Computed values

formula	space group	system	method	remark	result
ScHfIrCo	F-43m	-	AM05	-	density of states within about 0.4 eV of the Fermi level 0.729 states/eV per atom; largest spin moment on one atom 0.000 μB
PtAgCu₈Al₂	P1	Ag-site In (InAg), site fraction 1/4	HSE06 hybrid DFT	-	density of states within about 0.4 eV of the Fermi level 0.240 states/eV per atom
Ca₃Cd₄	Immm	-	r2SCAN meta-GGA	-	density of states within about 0.4 eV of the Fermi level 0.612 states/eV per atom; shear modulus (Hill average) 16.23 GPa; Young's modulus (Hill average) 41.88 GPa; Poisson's ratio (Hill average) 0.290; longitudinal speed of sound in a polycrystal 3.374 km/s; transverse speed of sound in a polycrystal 1.835 km/s
Tl2TcFCl5	I4mm	-	r2SCAN meta-GGA	doubtful: the average over energy may be far from the value at the Fermi level itself, and can even change the other way	density of states within about 0.4 eV of the Fermi level 0.835 states/eV per atom
Hf2TaNbGe2	Immm	Ti substituting for Hf, 1 in 10	r2SCAN meta-GGA	-	density of states within about 0.4 eV of the Fermi level 0.451 states/eV per atom
CsAgCl₃	I4/mmm	Cs-site K (KCs), site fraction 1/6	HSE06 hybrid DFT	-	density of states within about 0.4 eV of the Fermi level 0.062 states/eV per atom
Pt₆Ni₅P	Immm	-	BEEF-vdW	-	density of states within about 0.4 eV of the Fermi level 1.257 states/eV per atom; spin polarisation near the Fermi level -44.97 %; largest spin moment on one atom 0.702 μB
La₂Mn₅B₄	Fmmm	-	BEEF-vdW	-	density of states within about 0.4 eV of the Fermi level 0.712 states/eV per atom; spin polarisation near the Fermi level -44.43 %; largest spin moment on one atom 2.355 μB
SrYO	P1̄	-	r2SCAN meta-GGA	-	density of states within about 0.4 eV of the Fermi level 0.677 states/eV per atom
Hf₂PdNi₃Al₂	P3m1	neutral Ni-on-Al antisite defect (NiAl) (next to 6 Ni), supercell of 32 atoms	r2SCAN meta-GGA	-	density of states within about 0.4 eV of the Fermi level 0.549 states/eV per atom
Ta₂W	C2/m	-	WC	-	density of states within about 0.4 eV of the Fermi level 0.937 states/eV per atom
MnFe₅Co₆	Immm	neutral B interstitial (Bᵢ), supercell of 24 atoms	GGA-PBEsol	-	density of states within about 0.4 eV of the Fermi level 0.760 states/eV per atom; spin polarisation near the Fermi level -40.12 %; net spin moment of the cell 51.07 μB; largest spin moment on one atom 2.747 μB
TiRu3RhAl3	P4mm	Mo substituting for Ti, 1 in 4	r2SCAN meta-GGA	-	density of states within about 0.4 eV of the Fermi level 0.518 states/eV per atom
FeAl5	I4/mcm	neutral Al vacancy (2-fold site), 24-atom cell	HSE06 hybrid DFT	-	density of states within about 0.4 eV of the Fermi level 0.320 states/eV per atom; spin polarisation near the Fermi level -13.05 %; net spin moment of the cell 6.585 μB; largest spin moment on one atom 2.217 μB
SrCa₂Pt₉	C2/m	Ca-site Mg (MgCa), site fraction 1/6	r2SCAN meta-GGA	-	density of states within about 0.4 eV of the Fermi level 0.542 states/eV per atom
Zr₂CuAl₅	Pbam	Zr-site Ta (TaZr), site fraction 1/8	r2SCAN meta-GGA	-	density of states within about 0.4 eV of the Fermi level 0.254 states/eV per atom
Ag₁₅InSn₄	P4/mmm	-	BEEF-vdW	doubtful	density of states within about 0.4 eV of the Fermi level 0.331 states/eV per atom
Hf₃ZrTaS₁₀	P3m1	Hf-site Ti (TiHf) (site 2 of 3), site fraction 1/9	rVV10	-	density of states within about 0.4 eV of the Fermi level 0.273 states/eV per atom
Ti₇Al	Fm3̄m	Al-site Si (SiAl), site fraction 1/4	r²SCAN+D3(BJ)-ATM	-	density of states within about 0.4 eV of the Fermi level 1.341 states/eV per atom
Sr₂ScAu₄Ga₃	P4̄m2	-	r2SCAN meta-GGA	-	density of states within about 0.4 eV of the Fermi level 0.553 states/eV per atom
MgLa₂Zn₃Al₄	C222	Al-site Hg (HgAl) (site 1 of 3), site fraction 1/12	HSE06 hybrid DFT	-	density of states within about 0.4 eV of the Fermi level 0.286 states/eV per atom
Zr5C3N2	R-3m	-	HISS	-	density of states within about 0.4 eV of the Fermi level 0.175 states/eV per atom
TiCoSi	P4/nmm	neutral Co-on-Si antisite, 24-atom cell	r2SCAN meta-GGA	-	density of states within about 0.4 eV of the Fermi level 0.742 states/eV per atom
CrCo₄Ga₃	P4/mmm	neutral Co-on-Cr antisite defect (CoCr), supercell of 32 atoms	r²SCAN+rVV10	-	density of states within about 0.4 eV of the Fermi level 0.445 states/eV per atom; spin polarisation near the Fermi level 25.60 %; net spin moment of the cell 18.06 μB; largest spin moment on one atom 2.268 μB
CrMn₂Ni₅	I4/mmm	-	TM	doubtful	density of states within about 0.4 eV of the Fermi level 0.791 states/eV per atom; spin polarisation near the Fermi level -2.96 %; largest spin moment on one atom 3.047 μB
YPdAuIn	F-43m	neutral Pd vacancy, 32-atom cell	HSE06 hybrid DFT	-	density of states within about 0.4 eV of the Fermi level 0.426 states/eV per atom
MnPd14Ga	P4/mmm	-	HSE12s	-	density of states within about 0.4 eV of the Fermi level 0.419 states/eV per atom; spin polarisation near the Fermi level -45.57 %; largest spin moment on one atom 4.543 μB
Ca₄MgAg	P4/mmm	neutral Mg-on-Ca antisite defect (MgCa) (4-fold site), supercell of 24 atoms	r2SCAN meta-GGA	-	density of states within about 0.4 eV of the Fermi level 0.823 states/eV per atom
Mg₂In₄Ga	P1	In-site Sn (SnIn) (site 8 of 8), site fraction 1/16	DFT-LDA	-	density of states within about 0.4 eV of the Fermi level 0.406 states/eV per atom
TiMo₂	Fd3̄m	Mo-site Mn (MnMo), site fraction 1/16	r2SCAN meta-GGA	-	density of states within about 0.4 eV of the Fermi level 0.643 states/eV per atom
Ba3Cu4Sb4	P-1	Ni substituting for Cu (3-fold site), 1 in 12	GGA-PBEsol	-	density of states within about 0.4 eV of the Fermi level 0.271 states/eV per atom
Ag₄Al₇	C2/m	-	vdW-DF3-opt1	-	density of states within about 0.4 eV of the Fermi level 0.316 states/eV per atom